Calculations on rhombohedral Sc9ZnN10 in R3m (element: Sc) with r²SCAN, with a core hole yield a mean Sc 2p3/2 BE (with core hole) of 398.00 eV and a ΔEB of Sc 2p3/2 (max − min over sites) of 0.88 eV.